Calculated properties

isotropic Eliashberg theory in PBEsol run on CaLaTl2 (space group Fm-3m) finished: superconducting Tc within the isotropic approximation to Eliashberg theory = 2.0 K
phonons alone in r2SCAN, at 300 K run on NiCuBe2 (space group Fm-3m) finished: r2SCAN electron mean free path at 300 K = 11.9 nm
DFT (PBEsol) run on SrSb3 (space group Pm-3m) finished: atomic volume = 27.8 Å^3/atom
a learned potential, Reuss's bound at 300 K, on a structure that the potential relaxed and DFT didn't run on NaCa3N (space group P63/mmc) finished: Reuss-averaged bulk modulus BR at 300 K (ML potential) = 19.4 GPa